{"formula": "SrZrO3 perovskite", "case": "(001) film, +2% biaxial epitaxial strain, Pnma", "xc": "HSE06 on r²SCAN+rVV10 geometries", "remark": "not checked against measurements", "theoretical band gap [eV]": 5.2}
{"formula": "polar orthorhombic (Pca2_1) Hf0.5Zr0.5O2, Y on 6.25% of cation sites, Sc on 6.25% of cation sites, compensating O vacancies on 3.12% of O sites", "case": "zero stress, one Hf14Zr14Y2Sc2O62 SQS supercell, best unconstrained minimum-energy path found for switching 32 f.u.", "xc": "HSE06 on r²SCAN+rVV10 geometries", "remark": "the polar phase is strongly distorted", "theoretical band gap (at the transition state) [eV]": 5.3}
{"formula": "rutile (100) TiO2/GeO2 SL", "case": "period: 1 + 3 cation planes, stress: zero, space group: P2/m", "xc": "DD-PBE0 on r²SCAN+rVV10 geometries", "remark": "not checked against measurements", "theoretical band gap [eV]": 3.3}
{"formula": "In-doped monoclinic ZrO2 (P21/c) with In on 6.25% of cation sites and charge-compensating vacancies on 1.56% of O sites", "case": "polar-phase (001) in-plane lattice, ε_∥ = 0%, this phase in its lowest-energy epitaxial orientation, single quasirandom Zr30In2O63 supercell", "xc": "HSE06 on r²SCAN+rVV10 geometries", "remark": "not checked against measurements", "theoretical band gap (counting any defect levels) [eV]": 4.9}
{"formula": "polar Pca2₁ phase of HfO2 with 6.25 cat.% Y and 6.25 cat.% Nb", "case": "(001) film, +2% biaxial strain, one Hf28Y2Nb2O64 SQS", "xc": "GGA-PBEsol", "remark": "not checked against measurements", "theoretical band gap (counting any defect levels) [eV]": 3.1}
{"formula": "wurtzite Al0.67Sc0.33N with 8.33% Ga on the cation sublattice", "case": "relaxed lattice parameters and positions (zero stress), one Al28Sc16Ga4N48 SQS, no configurational averaging", "xc": "r²SCAN", "remark": "the same calculation in HSE06 missed its lab check", "theoretical band gap (counting any defect levels) [eV]": 3.8}
{"formula": "antipolar Pbca Hf0.5Zr0.5O2 co-doped with 6.25% Gd and 3.12% Si on the cation sublattice and charge-compensated by 1.56% vacancies on the O sublattice", "case": "relaxed lattice parameters and positions (zero stress), one Zr15Hf14Gd2SiO63 SQS, no configurational averaging", "xc": "r²SCAN+rVV10", "remark": "not checked against measurements; 4f levels left out", "theoretical band gap (counting any defect levels) [eV]": 4.4}
{"formula": "polar orthorhombic (space group No. 29) Hf0.5Zr0.5O2 with Sn on 6.25% of cation sites and uncompensated V_O on 1.56% of the O sublattice", "case": "relaxed lattice parameters and positions (zero stress), one Hf15Zr15Sn2O63 SQS, no configurational averaging", "xc": "HSE", "remark": "not checked against measurements", "theoretical band gap (counting any defect levels) [eV]": 3.7}
{"formula": "α-PbO2-structured TiO2 with 1 Y_Ti and 1 Ta_Ti substitutions in 16 formula units", "case": "most stable arrangement identified, P1 cell fully relaxed at 0 GPa", "xc": "HSE06 on r²SCAN+rVV10 geometries", "remark": "not checked against measurements; the α-PbO2-type cell's phonons weren't tested", "theoretical band gap [eV]": 4.3}
{"formula": "wurtzite AlN alloyed with Sr and Si at 8.33% and 8.33% of the cation sites, respectively", "case": "relaxed lattice parameters and positions (zero stress), one Al40Sr4Si4N48 SQS, no configurational averaging", "xc": "r²SCAN", "remark": "the same calculation in HSE06 missed its lab check", "theoretical band gap (counting any defect levels) [eV]": 3.4}
{"formula": "FE-phase ZrO2 (Pca21) with [Sr] = 6.25% of cation sites, compensating [V_O] = 3.12% of O sites and the dopants filling consecutive cation c-planes one by one", "case": "zero stress, Zr30Sr2O62 supercell, lowest-energy unconstrained polarization switching path found for 32 formula units", "xc": "HSE06 on r²SCAN+rVV10 geometries", "theoretical band gap (at the transition state) [eV]": 5.2}
{"formula": "wurtzite GaN with 25% Sb on the cation sublattice", "case": "zero stress, one Ga36Sb12N48 SQS supercell, best unconstrained minimum-energy path found for switching 48 f.u.", "xc": "HSE06 on r²SCAN+rVV10 geometries", "remark": "the saddle is unconfirmed", "theoretical band gap (at the transition state) [eV]": 1.2}